ferroelectric LiTaO3 (R3c), Er on Li's site | r2SCAN | erbium Bader net charge at a total defect charge of +2: 2.19 e